monoclinic W3MoSe3Te5 in Pm, #6 was studied in PBE+D3(BJ), where its density of states within about 0.4 eV of the Fermi energy equals 0.296 states/eV per atom.

Within DFT (PBE), Va(Cu)^× (9-fold site) in cuprostibite (Cu2Sb) (24-atom cell) is found to have a density of states within about 0.4 eV of the Fermi energy of 0.328 states/eV per atom.

Within DFT-LDA, triclinic Ta2NbWO8 in P-1, #2 is found to have a density of states within about 0.4 eV of the Fermi energy of 0.425 states/eV per atom.

A neutral Pt interstitial in Pt2Si3 in P63/mmc (30-atom cell) was studied in DFT (PBE), where its density of states within about 0.4 eV of the Fermi energy equals 0.257 states/eV per atom.

monoclinic Hf5NbC6 in C2/m, #12 was studied in r2SCAN meta-GGA, where its density of states within about 0.4 eV of the Fermi energy equals 0.164 states/eV per atom.

Within DFT (PBEsol), rhombohedral ordered Ge0.125Si0.875 in R3, #146 is found to have a density of states within about 0.4 eV of the Fermi energy of 0.141 states/eV per atom.

Within PBE+D3(BJ), Va(Nb)^× (next to 6 Se) in hexagonal NbSSe in P-6m2, #187 (24-atom cell) is found to have a density of states within about 0.4 eV of the Fermi energy of 0.578 states/eV per atom.

Within DFT (PBE), B(C) in trigonal Si3C in P3m1, #156 (1 in 9) is found to have a density of states within about 0.4 eV of the Fermi energy of 0.154 states/eV per atom.